r2SCAN+rVV10 predicts that an originally bare rutile-type TiO2(110) slab with 2.6 O nm⁻² removed and 2 F added in place of each (1.15 nm² surface cell) (remark: from a provisional projection; sensitive to the slab's thickness) has an ICOHP(F-Ti), mean for added F bonded to 2 Ti of -3.27 eV and a mean fluorine–titanium bond order (ICOBI) for added fluorine bound to 2 Ti of 0.39.